DFT results

Calculations on a film of cubic KCl(110) on tetragonal MgGeAs2(100), fit 3 with r²SCAN+rVV10 yield a work of separation (WoS) of 0.507 J/m^2, a minimum interfacial distance of 2.42 Å and an interface dipole of -1.11 eV. Calculations on a film of cubic SrHg(111) on monoclinic Nb2O5(100) with r²SCAN+rVV10 (remark: this method failed a lab check: work of separation) yield a work of separation (WoS) of 1.35 J/m^2. Calculations on a film of cubic FeCo(110) on rhombohedral BaGeF6(01-12) with r²SCAN+rVV10 (remark: this method failed a lab check: work of separation) yield a work of separation (WoS) of 0.592 J/m^2. With r²SCAN+rVV10, we obtain for a film of cubic CuI(100) on cubic BaSnO3(100), fit 2 a work of separation (WoS) of 0.752 J/m^2, a minimum interfacial distance of 1.90 Å and an interface dipole of 0.398 eV. Calculations on a film of hexagonal Ti3Al(0001) on rhombohedral Ba3P2O8(0001) with r²SCAN+rVV10 (remark: this method failed a lab check: work of separation) yield a work of separation (WoS) of 0.921 J/m^2. With r²SCAN+rVV10, we obtain for a film of tetragonal InGaSb2(112) [zincblende (110)] on tetragonal LaCuOSe(100) a work of separation (WoS) of 0.562 J/m^2, a minimum interfacial distance of 2.77 Å and an interface dipole of 0.755 eV. Calculations on Fm-3m Al(110) on R-3m Pt3Te4(0001) with r²SCAN+rVV10 yield a work of separation (WoS) of 0.884 J/m^2, a minimum interfacial distance of 2.69 Å and a CPD of -0.617 eV. Calculations on a film of cubic SiGe(110) on rhombohedral InF3(01-12) with r²SCAN+rVV10 yield a work of separation (WoS) of 1.28 J/m^2, a minimum interfacial distance of 1.68 Å and an interface dipole of -0.0267 eV. Calculations on a film of cubic NaF(100) on cubic Rb2O(110) with r²SCAN+rVV10 yield a work of separation (WoS) of 0.399 J/m^2, a minimum interfacial distance of 2.40 Å and an interface dipole of 0.581 eV. With r²SCAN+rVV10, we obtain for I4/m Ti5Te4(100) on Pn-3m Cu2O(110) (remark: this method failed a lab check: work of separation) a work of separation (WoS) of 1.00 J/m^2. With r²SCAN+rVV10, we obtain for a film of orthorhombic PtF4(110) on cubic AlAs(110) a work of separation (WoS) of 4.19 J/m^2, a minimum interfacial distance of 1.66 Å and an interface dipole of 2.84 eV. With r²SCAN+rVV10, we obtain for a film of hexagonal ScB2(11-20) on W(100) (Pm-3n) a work of separation (WoS) of 4.80 J/m^2, a minimum interfacial distance of 2.09 Å and a CPD of -1.34 eV. With r²SCAN+rVV10, we obtain for a film of cubic Cu3NbSe4(110) on cubic CdS(110) a work of separation (WoS) of 0.696 J/m^2, a minimum interfacial distance of 2.19 Å and an interface dipole of -0.154 eV. With r²SCAN+rVV10, we obtain for a film of cubic Au(111) on trigonal SrSb2O6(10-11), fit 4 (remark: this method failed a lab check: work of separation) a work of separation (WoS) of 0.741 J/m^2. Calculations on a film of cubic HoTe(100) on W(100) (Im-3m), fit 3 with r²SCAN+rVV10 yield a work of separation (WoS) of 3.34 J/m^2, a minimum interfacial distance of 2.88 Å and a CPD of -1.53 eV. Calculations on a film of CoAl(110) on N-terminated ε-Fe2N-structured Ta2N(−12−11) with r²SCAN+rVV10 yield an interfacial cleavage energy of 3.63 J/m^2, a W_ad (capped at 2γ_metal) of 3.63 J/m^2, a contact angle of 69.0 ° and an interface spacing of 1.41 Å. Calculations on I41/amd Sn(110) on P6/mmm NbAu2(11-20), fit 2 with r²SCAN+rVV10 yield a work of separation (WoS) of 2.44 J/m^2, a minimum interfacial distance of 2.70 Å and a CPD of -0.565 eV. Calculations on a film of hexagonal WC(10-10) on tetragonal MnPd(001) with r²SCAN+rVV10 yield a work of separation (WoS) of 4.67 J/m^2, a minimum interfacial distance of 2.08 Å and a CPD of 1.11 eV. Calculations on a film of GaSe(0001) (P-6m2) on monoclinic ScAl3N4(010) [wurtzite (11-20)] with r²SCAN+rVV10 yield a work of separation (WoS) of 0.341 J/m^2, a minimum interfacial distance of 2.99 Å and an interface dipole of 0.0378 eV. With r²SCAN+rVV10, we obtain for a film of orthorhombic Ni3B(010) on tetragonal Sr2Nb5O9(001) a work of separation (WoS) of 2.25 J/m^2, a minimum interfacial distance of 1.89 Å and a CPD of 1.41 eV. Calculations on a film of cubic PdAs2(110) on cubic Po(110) with r²SCAN+rVV10 yield a work of separation (WoS) of 1.06 J/m^2, a minimum interfacial distance of 2.81 Å and a CPD of 0.257 eV. Calculations on a film of cubic Au(100) on monoclinic Bi2In4S9(100) with r²SCAN+rVV10 (remark: this method failed a lab check: work of separation) yield a work of separation (WoS) of 0.612 J/m^2. With r²SCAN+rVV10, we obtain for a film of Sb(0001) on rutile-structured MgF2(100) (remark: this method failed a lab check: a work of adhesion's change between two substrates) an interfacial cleavage energy of 0.160 J/m^2, a W_ad (capped at 2γ_metal) of 0.162 J/m^2 and a contact angle of 118 °. With r²SCAN+rVV10, we obtain for a film of cubic Nb3Pt(111) on monoclinic V2O5(001) (remark: this method failed a lab check: work of separation) a work of separation (WoS) of 4.04 J/m^2.